{"compound": "Zr6FeBi2", "space_group": "P-62m, #189", "method": "rev-vdW-DF2", "calculated energy gap [eV]": 0.00}
{"compound": "CdSiP2", "space_group": "I-42d", "expt.": "band gap 2.25 eV", "method": "GW (G0W0@r²SCAN)", "calculated energy gap [eV]": 2.03}